crystal; symmetry; theory; remark; result
RbBiMgMnO6; P312; hybrid DFT (HSE06); -; calculated minimum direct energy gap 3.79 eV
Zr2ReCo3; P63/mmc; DFT (r2SCAN); -; calculated E_gap 0.0 eV
Cs2RbIrO6; Fm-3m; hybrid DFT (HSE06); -; bandgap calculated with the HSE06 hybrid functional 1.56 eV
SrZnBr4; I41/amd; r2SCAN+rVV10; -; calculated minimum direct energy gap 4.32 eV
Sm2CuFeO6; P21/c; hybrid DFT (HSE06); 4f moments left out; "maximum local moment m_max 3.88 Bohr magnetons; magnetization 0.31 T"
CaTa2B6; P6/mmm; DFT (PBE); -; "shear modulus μ 225.8 GPa; Young's modulus 516 GPa"
Hg4CdO5; C2; HSE06+D3; -; calculated minimum direct energy gap 2.43 eV
Ag3Cu3Au2S4; R-3m; r2SCANh; -; calculated E_gap 1.2 eV
SrMg(BF4)F3; P21/m; r2SCAN+rVV10; -; "crystal density 3.69 g/cm³; E_compound − E_competing phases 43 meV/atom; cohesive energy per atom 5.32 eV/atom"
LaOs4B4; P42/n; DFT (PBE); -; "crystal density 13.33 g/cm³; E_compound − E_competing phases -36 meV/atom; cohesive energy per atom 7.37 eV/atom; N(E_F) 0.75 per eV per atom"
Ba2CdSb2; Cmc21; r2SCAN+rVV10; -; formation enthalpy -1.1 eV/atom
Na2AuSb; Cmcm; hybrid DFT (HSE06); -; calculated E_gap 0.7 eV